- hafnium tantalum carbide HfTa2C3 (Immm): r²SCAN ΔE_H* (r2SCAN) 0.186 eV
- intermetallic TiPd2Zn (I4/mmm): r²SCAN shear modulus G 61 GPa, Young's modulus E 163 GPa